Compound; Symmetry; Case; Theory; Remark; Result
tetragonal ordered W0.5Mo0.5O3; No. 123; P4/mmm-type order, 33% pairs of dissimilar atoms; r²SCAN+rVV10; doubtful: it includes the strain energy of another functional's geometry; E − E(Fm-3m ordering) -0.957 meV per atom
orthorhombic ordered Cd0.1Zn0.9; No. 38; biaxial ε_∥ = -0.75%, (001) plane; PBEsol; doubtful: the k-mesh, or the interpolation on it, may be too coarse; electronic DOS in a window of about ±0.2 eV centered on the Fermi energy 0.234 states/eV per atom